## wurtsalt ZrZnN$_{2}$
DD-RSH-CAM with spin-orbit coupling results
calculated band gap: 3.38 eV

## ZnBeTe2 (space group I-42d), temperature: 300
Boltzmann equation in r2SCAN+rVV10 results
mean lattice thermal conductivity in r2SCAN with dispersion forces at 300 K: 16.71 W/(m K)
lattice thermal conductivity in its worst direction at 300 K by the Boltzmann equation in r2SCAN: 15.89 W/(m K)
ratio of the best direction's lattice thermal conductivity to the worst's at 300 K by the Boltzmann equation in r2SCAN: 1.08
mean width of the phonons, as a share of their frequency, at 300 K by the Boltzmann equation in r2SCAN: 0.51 %
share of the lattice thermal conductivity that is tunnelling between modes at 300 K by the Boltzmann equation in r2SCAN: 0.86 %

## Hf3NbC4 (space group R-3m)
r2SCAN results
shear modulus: 206 GPa
Young's modulus: 490 GPa

## samarium rhodium germanide Sm$_{2}$Rh$_{3}$Ge (space group R$\bar{3}$m)
r2SCAN results
remark: 4f moments left out
net magnetic moment: 0.00 μB/atom

## copper(I) sulfide (Cu$_{2}$S) (space group P4$_{3}$2$_{1}$2)
AMSET without the carriers' screening of phonons (r2SCAN's bands fitted to HSE06's, with spin-orbit coupling) results
share of polar phonons in the pure crystal's scattering of electrons at 600 K: 92 %
ratio of the best axis's peak power factor with electrons at 600 K by AMSET to the worst axis's at that doping: 1.0
peak power factor with electrons at 600 K by AMSET along the best axis: 12.1 μW/(cm K²)
conductivity with 10¹⁹ electrons per cm³ at 600 K by AMSET: 244 S/cm
mobility with 10¹⁹ electrons per cm³ at 600 K by AMSET: 152 cm²/(V s)

## pyrochlore gadolinium zirconate, gap: HSE06, wavelength: 589, thickness: 500
r2SCAN with independent particles and HSE06's gap, at long wavelengths results
long-wave refractive index by independent particles: 2.046
long-wave birefringence by independent particles: 0.000

## LaRh2Ge2 (space group I4/mmm)
phonons alone in r2SCAN, at 300 K results
mean free path of electrons at 300 K in r2SCAN, with any correction for spin-orbit coupling: 8.5 nm
phonon-limited resistivity at 300 K: 21.94 μΩ cm

## copper scandium telluride CuScTe$_{2}$ (space group R3m)
HSE06 results
lattice thermal conductivity along a at 300 K by the Boltzmann equation in HSE06: 4.04 W/(m K)
lattice thermal conductivity along b at 300 K by the Boltzmann equation in HSE06: 4.04 W/(m K)
lattice thermal conductivity along c at 300 K by the Boltzmann equation in HSE06: 3.02 W/(m K)
free path beyond which half of the heat is carried at 300 K by the Boltzmann equation in HSE06: 49.3 nm
mean lattice thermal conductivity with one isotope of each element at 300 K by the Boltzmann equation in HSE06: 3.73 W/(m K)
share of the heat-carrying phonons' scattering that is by four-phonon collisions at 300 K by the Boltzmann equation in HSE06: 9.0 %

## barium bismuth oxide Ba$_{5}$Bi$_{2}$O$_{2}$ (space group Ima2), (100) face
r2SCAN results
ionization energy: 1.89 eV

## intermetallic BaIn$_{2}$Al$_{2}$(103) (space group I4/mmm)
r2SCAN results
work function: 3.89 eV

## NaInNbP$_{3}$O$_{12}$ (space group R$\bar{3}$)
r2SCAN results
volume: 13.7 Å³/atom

## WGdBaKO$_{6}$ (space group F$\bar{4}$3m)
r2SCAN results
remark: the magnetic order is undecided
largest atomic moment: 6.84 μB
magnetisation: 0.55 T
lead of parallel spins over the best other order: 0.0 meV per magnetic atom

## calcium gallium silicide Ca$_{2}$GaSi$_{3}$ (space group Imm2)
PBEsol results
logarithmic mean energy of the phonons that couple: 12.9 meV
London penetration depth without defects: 57 nm
coherence length without defects: 355 nm
spread of the superconducting gap over the Fermi surface: 66 %
product of λ and the phonons' mean square energy: 251 meV²

## potassium triiodomercurate (KHgI$_{3}$) (space group Pna2$_{1}$)
r2SCAN+rVV10 results
formation energy: -0.88 eV/atom

## Sm$_{3}$BO$_{3}$S$_{3}$ (space group P$\bar{1}$)
r2SCAN results
formation energy: -2.88 eV/atom

## A-site-ordered perovskite Cr$_{4}$Cu$_{3}$LaO$_{12}$
r2SCANh results
calculated least direct gap: 1.51 eV
calculated band gap with spin-orbit coupling: 1.36 eV
density: 6.24 g/cm³
energy above competing phases: 8 meV/atom

## Sc$_{2}$SeS (space group R$\bar{3}$m)
r2SCAN with the coupling to phonons results
Sommerfeld coefficient γ in r2SCAN: 6.52 mJ/(mol K²)

## spinel MgLu$_{2}$Se$_{4}$
r2SCAN+rVV10 results
formation energy: -1.92 eV/atom

## magnesium vanadium oxide MgV$_{4}$O$_{10}$ (space group P$\bar{1}$)
r2SCAN+U results
shear modulus: 51 GPa
Young's modulus: 125 GPa

## copper magnesium vanadium oxide CuMgVO$_{4}$ (space group Cmcm)
r2SCAN+U results
volume: 11.1 Å³/atom

## gallium phosphide (GaP)
HSEsol results
net magnetic moment: 0.00 μB/atom

## AgInTeSe (space group I212121)
r2SCAN+rVV10 results
lattice thermal conductivity in its best direction at 300 K by the Boltzmann equation in r2SCAN: 0.79 W/(m K)

## calcium zirconium oxide Ca$_{2}$ZrO$_{4}$ (space group P4$_{1}$22)
r2SCANh results
static dielectric constant: 12.0

## intermetallic Nd$_{2}$Y (space group R$\bar{3}$m)
r2SCAN results
remark: 4f moments left out
largest atomic moment: 0.23 μB
magnetisation: 0.00 T
size of the spin polarisation at Fermi level: 0.00 %
lead of parallel spins over the best other order: -29 meV per magnetic atom